DFT results

Zn7S5SeTe in R3m, +0.5% uniaxial strain along [0001]; hybrid DFT (HSE06); mean transverse normal strain -0.121 %